Computed values

With HSE, we obtain for Mg on the Si site adjacent to S on the C site (Mg_{Si}–S_{C}) in 4H-SiC (4H polytype, charge +1, spin 1/2, on the quasi-cubic site of C and the quasi-cubic site of Si, about C1 symmetry, nucleus: C with 3 Si at 1.85 to 1.87 Å and 1 Mg at 2.10 Å, with the most spin) a ¹³C hyperfine A-tensor eigenvalue closest to zero of -1.75 MHz, a ¹³C hyperfine tensor eigenvalue with the second-largest absolute value of -1.91 MHz, a principal ¹³C hyperfine coupling constant of largest magnitude of 133 MHz and a core-polarization correction to the ¹³C Fermi-contact hyperfine coupling of -51.9 MHz.